DFT results

DFT (r2SCAN) run on HfTiMo2S4Te4 (No. 156) (remark: doubtful: it includes the strain energy of another functional's geometry) finished: ΔE_mix vs. P3m1 TiMoS2Te2 and P3m1 HfMoS2Te2 = 2.607 meV atom⁻¹